First-principles data

1. Pt in Fm-3m, in tension along [111], other stresses relaxed: r2SCAN meta-GGA (remark: a lower, probably false magnetic state was set aside) bond length d of the most stretched Pt–Pt pair at a tensile strain of 0% 2.786 Å, bond length d of the most stretched Pt–Pt pair at a tensile strain of 1% 2.801 Å, bond length d of the most stretched Pt–Pt pair at a tensile strain of 2.5% 2.824 Å